DFT results

## bare β-Ga2O3(010), surface Ga atom (bonded to 4 O, and to Cl of the adsorbate; 0.3 Å below the adsorbate-free surface's top heavy atom) beside intact adsorbed MoO2Cl2, coverage 0.73 per nm²
r2SCAN on r2SCAN+rVV10 geometries results
remark: the surface is metastable, as it has a lower form; at best metastable, as a reacted form is lower
Bader charge of Ga (ground state): 1.86 e
Bader charge of Ga (with the core hole, counting its charge): 2.21 e

## zinc-blende GaAs in F-43m, Si on As's site next to Zn on Ga's site, charge 0
r²SCAN results
Bader charge of Ga (mean over 3 atoms 3.0 Å from the defect's centre): 0.49 e
Bader charge of As (mean over 2 atoms 3.0 Å from the defect's centre): -0.65 e
Bader charge of As (one atom 3.1 Å from the defect's centre): -0.66 e
Bader charge of Ga (mean over 2 atoms 4.2 Å from the defect's centre): 0.66 e
Bader charge of Ga (mean over 3 atoms 5.0 Å from the defect's centre): 0.66 e
Bader charge of As (mean over 2 atoms 5.0 Å from the defect's centre): -0.64 e

## clean (10$\bar{1}$0) surface of GaN, surface Ga atom (bonded to 3 N, and to O of the adsorbate; level with the adsorbate-free surface's top heavy atom) beside intact adsorbed CoCp(CO)2, areal coverage of 1.01 per square nanometer
r2SCAN on r2SCAN+rVV10 geometries results
Bader charge of Ga (ground state): 1.64 e
Bader charge of Ga (with the core hole, counting its charge): 1.92 e